Computed values

the reaction 5/2 Al(C2H5)3(g) + 1/2 [RuF5]2(g) → Ru(s) + 5/2 Al(C2H5)2F(g) + 5/2 C2H4(g) + 5/2 HF(g) was studied in optB88-vdW//rev-vdW-DF2 (remark: this method missed its lab check, putting depositions too far uphill), where its reaction energy from total electronic energies equals -4.61 eV, its thermodynamic driving force as ΔG of reaction at 200 °C, each gas at 1 bar equals -7.95 eV, its thermodynamic driving force as ΔG of reaction at 300 °C, each gas at 1 bar equals -8.60 eV and its thermodynamic driving force as ΔG of reaction at 400 °C, each gas at 1 bar equals -9.24 eV.
Bi on a lattice site paired with C on a lattice site in diamond-cubic Ge in Fd-3m (M_tot = 1 μ_B at q = 0, M_tot = 0 μ_B at q = -1) was studied in r²SCAN (remark: one charge would lose its carrier to a band; such energies were too low in their lab check), where its vertical optical ionization energy, electron to the conduction band, initial charge state -1 equals 0.07 eV and its vertical luminescence energy for valence-band hole capture, initial defect charge -1 equals 0.37 eV.
Within r²SCAN, Ag in Fm-3m (tensile axis ∥ [211], all other σ_ij = 0) (remark: not checked against measurements; in r2SCAN an instability sets in before the peak) is found to have an ε_eng at peak tensile stress of 17.5 %.
Within r²SCAN+rVV10, layered hexagonal (held flat) AlN with Zn on 16.7% of the cation sites and Hf on 16.7% of the cation sites (clamped to the wurtzite phase's (0001) plane at +3% biaxial strain, one quasi-random Al32Zn8Hf8N48 cell) is found to have a mean q_B(Al) of 2.52 e, a mean q_B(Zn) of 1.13 e, a mean q_B(Hf) of 2.34 e and a mean q_B(N) of -2.26 e.
Substitutional Be on the Ga site paired with substitutional Fe on the Ga site in monoclinic Ga2O3 (charge -1, spin 5/2, on the Ga site with 4 O at a mean 1.84 Å and the Ga site with 6 O at a mean 2.00 Å, about C1 symmetry, nucleus: O with 3 Ga at 1.86 to 2.08 Å and 1 Fe at 2.07 Å, 2.07 Å from the atom with the most spin) was studied in r²SCAN on HSE06 geometries (remark: in a test radical the isotropic part was over 25% off the all-electron value), where its ¹⁷O isotropic hyperfine coupling constant equals -11.3 MHz and its uniaxial hyperfine constant b of the oxygen-17 nucleus (A∥ = a + 2b) equals -2.94 MHz.
the surface reaction AlH(CH3)2(ads) → Al(CH3)2(ads) + H(ads) on Al/Ir-terminated IrAl(110) initially covered with PF3 at 2.9 per nm² (slab area 1.02 × 10⁻¹⁴ cm² per cell) was studied in harmonic transition-state theory on rev-vdW-DF2 (remark: this method missed its lab check on clean surfaces' barriers; no saddle, as the path falls straight to the products), where its log10 of the unblocked reaction probability per gas-surface encounter at 300 °C (no blocking by the layer) equals 0.0.
Within r²SCAN, a regular Si-Si bond with added H and OH near the interface of Si4O5N2 on Si(001) (d_int = 0.1 Å (in a-Si4O5N2, from interface #2)) (remark: one site in one model; a lower state of another sort isn't counted; a lower structure may be missing; its depth differs with its charge; not checked against measurements) is found to have a binding energy (positive if bound) relative to a free H atom and a free OH radical (charge 0 before and after) of 5.69 eV, a binding energy (positive if bound) relative to a free H atom and a free OH radical (Fermi level at the VBM of Si) of 5.69 eV, a binding energy (positive if bound) relative to a free H atom and a free OH radical (Fermi level at mid-gap of Si) of 5.69 eV and a binding energy (positive if bound) relative to a free H atom and a free OH radical (Fermi level at the CBM of Si) of 5.69 eV.
Within r²SCAN+rVV10, the band of the O-H stretch of weakly hydrogen-bonded OH bonded to Hf and three Mg (the higher in wavenumber of 2 such; one mode per cell) at the reacting site after the step O-H* + Hf(NMe2)4 → O-Hf(NMe2)3* + HNMe2 on hydroxylated MgO(111), with 13.1 bridging OH per nm² (0.9 nm² cell) (remark: such values missed their lab check in r2SCAN+rVV10; the product may have lower forms; rough for a hydrogen-bonded group) is found to have an anharmonic wavenumber estimated from a Morse potential of 3577 cm^-1.
Within r²SCAN+rVV10, a wurtzite-phase AlN (0001) layer between two grounded Ti-terminated TiN (111) contacts (8 cation planes thick, rock-salt TiN strained to fit the film, abrupt single-domain model, with 2/3 N added for each outermost cation at its top interface, polarized toward the top interface) (remark: not checked against measurements; includes any change in the interface's reconstruction) is found to have an uncorrected reaction energy for N uptake by the stoichiometric interface from N2 at 0 K of -2.84 eV per N added.
Within LAK on r²SCAN geometries, an O atom (of a hydroxyl; neighbours Zn at 2.00 Å (which has 3 O), Zn at 2.10 Å (4 O), Zn at 2.20 Å (5 O); H at 0.990 Å; 0.99 Å from the defect) at interstitial H (charge -1; as a hydroxyl; nearest metals Zn at 2.3 Å, Zn at 2.4 Å, Zn at 2.6 Å, Ga at 2.6 Å and Zn at 2.6 Å) in gallium zinc oxide (amorphous, 1 Ga per 5 Zn) (remark: such values missed their lab check; a learned potential made the glass; metals trap two of the electrons, and in HSE06 such forms are almost never as stable as charge +1; includes a lasting rearrangement of the glass) is found to have a ¹⁷O QCC (C_Q) of -4.29 MHz and a η_Q of 0.64.
Within PBE0-D3(BJ)//ωB97X-D3(BJ), gas-phase e⁻ + Co(CO)(NO)(OC4H8) → [Co(CO)(NO)]⁺ + OC4H8 + 2 e⁻ (thf: tetrahydrofuran) (remark: not checked against measurements) is found to have a thermodynamic threshold (T = 0 K) of 8.45 eV.
[ReO3(C3H3O4)(H2O)2] (solvent: water) (octahedral, singlet, ligand bound by 1 carboxyl O, protonated at carboxyl O; ligand, in any protonation state: malonate) was studied in ωB97M-V/SMD//B3LYP-D4 with 12 explicit outer waters (remark: a species may have a lower form), where its Σq_IAO(outer H2O) equals 0.13 e.
the aqueous cleavage of the Si-O bond of Si(OH)3-OAs(OH)2 (a cluster model of arsenic-doped oxide) by HF with H3PO4 (extra explicit H2O: 3, etchant: 1 mol/L, preassociated, mechanism: associative) was studied in LC-ωPBE-D3(BJ)/SMD//B3LYP-D4 (remark: this method missed its lab check; the change with temperature is unreliable), where its log10 k (Eyring, per bond, k in s⁻¹, 80 °C, 1 M preassociated etchant) equals 3.4 and its log10 k (Eyring, per bond, k in s⁻¹, 160 °C, 1 M preassociated etchant) equals 2.9.
Within r²SCAN+rVV10, a 3-atom Mn nanocluster on the clean (10-10) face of wurtzite-type ZnO (lowest-energy isomer identified, without surface reaction) (remark: this method missed its lab check; the intact adatom is only metastable; rests on an intact structure that is metastable against reacting with the surface) is found to have an average adatom–adatom binding energy per atom of the cluster, isolated-adatom reference (positive = attractive) of 0.14 eV and an E_(N−1) + E_1 − E_N (adsorbed clusters and isolated adatom) of -0.07 eV.
An O atom (in C4H12NO3Si; bonded to O and C; accepting an H bond from O) of the adsorbed product of the step O-SiH2(NEt2)* + O3 → O-SiH2(NEtCHMe-OOOH)* (earlier: SiH2(NEt2)2 binds at O-H and loses NEt2 as HNEt2) on hydroxylated α-cristobalite SiO2(101) (single silanols, 4.9 OH/nm²) (adsorbed at an areal density of 0.61/nm²) was studied in r²SCAN ΔSCF on r²SCAN+rVV10 geometries (remark: not checked against measurements; the product may have lower forms), where its O 1s core-level shift in the initial-state approximation (referenced to O bonded to O in gas-phase O3) equals -0.73 eV.
Within r²SCAN, the Si-N pair (Si on Mo's site and interstitial N) in Mo in Im-3m (108-site supercell, 2.72 Å apart, sharing no host neighbours, N beside 5 Mo) is found to have a d_min(N-Mo) of 1.92 angstrom.
A Ga atom (bonded to 4 O; 3.96 Å from the defect) at interstitial H (charge +1; as a hydroxyl; nearest metals Ga at 2.4 Å, Ga at 2.7 Å, In at 2.8 Å, In at 2.8 Å and In at 2.8 Å) in indium gallium oxide (amorphous, 1 In per 1 Ga) was studied in r²SCAN (remark: such values missed their lab check; a learned potential made the glass), where its ⁷¹Ga quadrupole coupling C_Q (eQV_zz/h) equals -25.7 MHz and its η_Q equals 0.85.
Co on Al's site in alpha-Al2O3 in R-3c (charge -2, spin 1, about C3 symmetry) was studied in PBEsol on HSE06 geometries, where its total aluminum spin population equals 0.00 electrons, its total cobalt spin population equals 1.83 electrons and its total oxygen spin population equals 0.18 electrons.
S on P's site next to a vacancy of Ga in zinc-blende GaP in F-43m (charge 0, spin 1, about C3v symmetry, nucleus: S with 3 Ga at 2.35 Å, part of the defect, 3.81 Å from the atom with the most spin) was studied in PBEsol on HSE06 geometries, where its quadrupole coupling constant (QCC) eQV_zz/h for sulfur-33 equals 16.5 MHz and its Voronoi spin population of the atom equals 0.010 electrons.
C on Si's site next to Mg on Si's site in 4H-SiC in P63mc (4H polytype, charge -1, spin 1/2, on the quasi-cubic site of Si and the quasi-cubic site of Si, about C1 symmetry, nucleus: C with 1 C at 1.57 Å, 2 Si at 1.92 to 1.93 Å and 1 Mg at 2.26 Å, with the most spin) was studied in DD-PBE0 on HSE06 geometries, where its isotropic ¹³C hyperfine coupling constant equals 62.1 MHz, its axial component b of the carbon-13 hyperfine tensor (A∥ = a + 2b) equals 55.5 MHz and its Voronoi spin population of the atom equals 0.579 electrons.
Substitutional Nb on the Al site in Al3YN4 in Cm (ordered alloy, Wyckoff position 2a, coordinated by 4 N at an average distance of 1.95 Å) was studied in r²SCAN, where its net atomic charge of Nb from Bader analysis, defect charge state +2 equals 2.37 e, its net atomic charge of Nb from Bader analysis, defect charge state +1 equals 2.06 e and its net atomic charge of Nb from Bader analysis, defect charge state 0 equals 1.72 e.
Within RPBE on rescaled r²SCAN geometries, brittle cleavage parallel to the (111) crystallographic plane of PtCu3 in Pm-3m (Cu₃Au-type, interplanar spacing 2.13 Å at the cut, Cu and Pt exposed on both fracture surfaces) (remark: not checked against measurements) is found to have an ideal work of separation to form two surfaces relaxed with (1×1) periodicity of 2.33 J/m², a rigid W_sep (both faces together, unrelaxed) of 2.34 J/m² and an ideal cleavage strength (rigid separation, estimated at the opening where the r2SCAN stress peaks) of 19.3 GPa.
The ligand transfer F* + SiCl(CH3)3 → Cl* + SiF(CH3)3, which hands Cl to a top Al atom (originally bonded to 4 F and 2 O) on amorphous form of AlOF (periodic surface cell, 1.39 nm² in area) was studied in rev-vdW-DF2//r²SCAN+rVV10 (remark: r2SCAN+rVV10 missed its lab check on barriers; one site of one small amorphous model; the starting site has a lower form), where its E(TS) − E(adsorbed state) equals 1.05 eV, its E_TS relative to the separated reactants equals 0.49 eV and its E_TS − E_products(ads) equals 1.65 eV.
F migration by the interstitial mechanism in TaB2 in P6/mmm (at the highest saddle for diffusion within the (001) plane, F next to 2 B) was studied in r²SCAN (remark: the real crystal is probably full of vacancies, unlike this ideal one), where its energy ħω of the lower of the two F modes transverse to the diffusion path (frozen lattice) equals 63 meV and its higher F vibrational frequency ħω normal to the jump path in a rigid host lattice equals 70 meV.
The ligand transfer F* + SOCl2 → Cl* + SOFCl, which hands Cl to a top Zr atom (originally bonded to 6 F) on (100)-oriented β-ZrF4 surface (periodic surface cell, 1.54 nm² in area) was studied in RPBE//r²SCAN+rVV10 (remark: not checked against measurements), where its adsorption energy E_ads prior to reaction, with negative values for exothermic adsorption equals 0.33 eV, its reaction energy ΔE = E(separated products) − E(separated reactants) equals 0.40 eV, its reaction energy from the separated reactants to the adsorbed products, before desorption equals 1.02 eV and its energy of the desorbed gaseous product relative to its adsorbed state equals -0.61 eV.
Within GGA-PBEsol, the band of the in-plane vibration of H bonded to three Ir (the higher in wavenumber of 2 such; one mode per cell) at the reacting site after the step Ru(EtCp)2 → C14H17Ru* + H* (Ru(EtCp)2 dissociates at a C-H bond of an ethyl's CH3) on clean Ir(111) surface (computational cell 1.0 nm² in area) (remark: such values missed their lab check in r2SCAN+rVV10; the product may have lower forms) is found to have a ν̃_harm of 734 cm^-1.
Within PBEsol on HSE06 geometries, substitutional Si on the B site paired with the B vacancy in hexagonal BN (at the measured lattice, charge -1, spin 1/2, about C1 symmetry, nucleus: B with 3 N at 1.40 to 1.47 Å, 1.4 Å from the atom with the most spin) is found to have an isotropic component of the boron-11 hyperfine interaction of -4.10 MHz, an A_dip(¹¹B) (A∥ = A_iso + 2A_dip) of 4.03 MHz, a ¹¹B quadrupolar coupling constant C_Q of 3.28 MHz and a Voronoi spin population of the atom of 0.002 electrons.
Substitutional F on the O site paired with the Zr vacancy in ZrSiO4 in I41/amd (charge 0, spin 1/2, about C1 symmetry, nucleus: Si with 4 O at 1.60 to 1.69 Å, 1.69 Å from the atom with the most spin) was studied in HSE (remark: this charge is never the stable one), where its Voronoi spin population of the atom equals -0.005 electrons, its N_s↑ − N_s↓ in the atom's PAW sphere equals -0.004 electrons, its N_p↑ − N_p↓ in the atom's PAW sphere equals -0.009 electrons and its d contribution to the site's PAW-sphere spin magnetisation equals 0.002 electrons.
Within HSE06-D3(BJ)//r²SCAN+rVV10, the reaction O-H* + ZrCp(NMe2)3 → O-Zr(C5H5)(NMe2)2* + HNMe2 (first ligand exchange) on hydroxylated m-HfO2(-111) surface bearing 2.3 terminal and 2.3 bridging OH plus 2.3 H2O per nm² (slab model with a 1.31 nm² lateral cell) (remark: not checked against measurements) is found to have an E_ads of the unreacted molecule (negative = bound) of -1.25 eV, a net reaction energy including product desorption, from separated reactants to separated products of -1.84 eV and a reaction energy from separated reactants to adsorbed products, before desorption of -1.42 eV.
Cl on P's site in GaAl3P4 in P-43m (an ordered alloy) was studied in r²SCAN with HSE06 band edges (remark: a further charge may be stable), where its highest stable charge state equals 2 e and its minimum stable charge state equals 0.00 e.
The removal of one surface atom as Nb(g) on S adsorbed on clean Nb(110), coverage 6.5 nm⁻² (periodic surface cell, 0.92 nm² in area) was studied in r²SCAN+rVV10 (remark: not checked against measurements; an upper bound), where its lowest-energy removal cost among the sites examined, any ligands taken off the surface equals 7.41 eV.
Substitutional Ca on the Ga site paired with a F interstitial in wurtzite GaN (charge -1, C1 symmetry, atom: the defect's F, with 3 Ga, 1 Ca and 4 N as neighbours) was studied in r²SCAN, where its on-site force constant along the stiffest axis (all other atoms fixed) equals 14.4 eV/Å², its on-site IFC (intermediate axis, other atoms fixed) equals 13.2 eV/Å² and its on-site force constant along the softest direction (all other atoms fixed) equals 9.19 eV/Å².